DFT results

We ran HSE06 hybrid DFT on monoclinic FrLi2AgS2 (space group #12) and found that its ρ is 3.341 g/cm3, its mean nearest-neighbour distance is 2.523 Å, its cell length a is 10.07 Å, its cell parameter along the b axis is 5.900 Å, its unit-cell edge length c is 6.837 Å and its conventional unit-cell parameter β is 90.42 °.
We ran AM05 on a (0 0 1)-oriented surface of tetragonal ScNbGe (space group #129) (7.4 Å film) and found that its surface energy γ is 1.25 J m-2.